{"compound": "orthorhombic Sc2Al3N5", "space_group": "Imm2, #44", "system": "C atom occupying a N lattice site (C_N) (next to 4 Al), site fraction 1/25", "method": "r²SCAN+rVV10", "total spin moment per cell [Bohr magnetons]": 1, "largest on-site spin moment [Bohr magnetons]": 0.444}
{"compound": "orthorhombic Sr3Pd4Sb4", "space_group": "Immm, #71", "method": "DFT (r2SCAN)", "a [Å]": 4.589, "b [Å]": 4.640, "unit-cell parameter c [Å]": 26.41}